{"formula": "NiMgSi2O6", "sg": "C2/c, no. 15", "case": "He(i)", "xc": "DFT-r2SCAN", "remark": "in a cell of 20 atoms", "binding energy of an extra helium atom to the host lattice [eV]": -1.00, "partial atomic volume of a single added He atom [Å3]": 19.5}
{"formula": "BiScSr", "sg": "I4/mmm, no. 139", "xc": "r²SCAN+rVV10", "remark": "the magnetic order is undecided", "net magnetic moment μ [μB per atom]": 0.28}
{"formula": "CdHg8Mg7O16", "sg": "C2/m, no. 12", "xc": "B3LYP", "theoretical VBM–CBM gap [eV]": 3.51}
{"formula": "Hg2Ag2BaO4", "sg": "P4/nbm, no. 125", "xc": "DFT-r2SCAN", "net magnetic moment μ [μB per atom]": 0.00}
{"formula": "Tl4KSe2I", "sg": "I4/mcm, no. 140", "xc": "DFT-HSE06", "theoretical VBM–CBM gap [eV]": 0.68}
{"formula": "CaAs2P", "sg": "C2/m, no. 12", "xc": "DFT-r2SCAN", "net magnetic moment μ [μB per atom]": 0.00}
{"formula": "BaSr4O5", "sg": "C2/m", "case": "(201) surface", "xc": "DFT-r2SCAN", "specific surface energy [J/m²]": 0.74}
{"formula": "Na2Ti3O7", "sg": "P21/m", "measured": "optical gap = 3.7 eV (pristine, undoped, UV-vis diffuse reflectance)", "xc": "DFT-HSE06", "theoretical VBM–CBM gap [eV]": 4.88}
{"formula": "Cu2CdSiSe3S", "sg": "Cm", "xc": "HSE06+D3", "average volume per atom [A^3/atom]": 20.9}
{"formula": "OsAg24P7Te32", "sg": "P1, no. 1", "xc": "r²SCAN+rVV10", "formation energy per atom [eV atom⁻¹]": 0.05}
{"formula": "V5KSe8", "sg": "Cm, no. 8", "xc": "r²SCAN+rVV10", "mass density [g/cm^3]": 5.28, "E_hull (compound itself excluded from the hull) [meV atom⁻¹]": -5, "cohesive energy [eV atom⁻¹]": 4.45}
{"formula": "NiTaRb2Se4", "sg": "Fddd, no. 70", "case": "(100)-oriented surface", "xc": "DFT-r2SCAN", "specific surface energy [J/m²]": 0.15}
{"formula": "zinc-blende ZnTe", "measured": "density = 5.72 g/cm³ (zincblende, 300 K), cohesive energy = 2.36 eV per atom", "xc": "DFT-r2SCAN", "mass density [g/cm^3]": 5.61, "E_hull (compound itself excluded from the hull) [meV atom⁻¹]": -402, "cohesive energy [eV atom⁻¹]": 2.44}
{"formula": "Be2CuRu", "sg": "P4/mmm, no. 123", "xc": "DFT-r2SCAN", "degree of current spin polarization (negative when minority-spin dominated) [%]": 0.00, "ħω_p (minimum over directions) [eV]": 4.84, "intraband plasma frequency maximised over crystal directions [eV]": 6.35, "ρλ figure of merit [10⁻¹⁶ Ω m²]": 9.8, "ρλ along the best axis [10⁻¹⁶ Ω m²]": 8.3, "ρλ along the worst axis [10⁻¹⁶ Ω m²]": 14.9}
{"formula": "NbCaB4", "sg": "P6/mmm, no. 191", "case": "C(i)", "xc": "DFT-r2SCAN", "partial atomic volume of a single added C atom [Å3]": 11.8, "difference in total cell magnetic moment (with minus without one interstitial C atom) [Bohr magnetons]": 0.00}
{"formula": "Cr2Ta2C3", "sg": "C2/m, no. 12", "case": "(31-1)-oriented surface", "xc": "BEEF-vdW, on RPBE's structures", "O adsorption energy (BEEF-vdW) [eV]": -1.79}
{"formula": "ZnCu2SiSe3S", "sg": "Cm, no. 8", "xc": "HSE06+D3", "net magnetic moment μ [μB per atom]": 0.00}
{"formula": "Tl2NpF6", "sg": "C2/c", "xc": "DFT-r2SCAN", "weighted surface energy γ̄ (Wulff shape) [J/m²]": 0.215, "Wulff area ratio A_{hkl}/A_total for the dominant form [%]": 41, "flatness of the Wulff construction": 1.01, "elongation of the crystal's equilibrium form": 1.53, "Wulff shape sphericity Ψ": 0.91, "E_form (5 nm NP) [eV atom⁻¹]": -3.087}
{"formula": "Pd5Mg4Sb4", "sg": "P-43m, no. 215", "xc": "r²SCAN+rVV10", "net magnetic moment μ [μB per atom]": 0.00}
{"formula": "MgZr2O5", "sg": "Cmcm", "xc": "G0W0 from r²SCAN", "theoretical minimum direct gap minus fundamental gap from G0W0, excluding exciton binding [eV]": 0.12}
{"formula": "AlTi2O", "sg": "P6_3/mmc, no. 194", "case": "(10-10)-oriented surface", "xc": "DFT-r2SCAN", "specific surface energy [J/m²]": 1.59}
{"formula": "V5C2", "sg": "C2/m", "case": "(021) surface", "xc": "DFT-r2SCAN", "vacuum work function [eV]": 3.55}
{"formula": "Sn2As2Te5", "sg": "P-3m1", "xc": "vdW-DF-cx", "mass density [g/cm^3]": 6.54, "E_hull (compound itself excluded from the hull) [meV atom⁻¹]": 17}
{"formula": "AuRbI3", "sg": "C2/m, no. 12", "xc": "r²SCAN+rVV10", "mass density [g/cm^3]": 5.54, "E_hull (compound itself excluded from the hull) [meV atom⁻¹]": -10, "cohesive energy [eV atom⁻¹]": 2.55}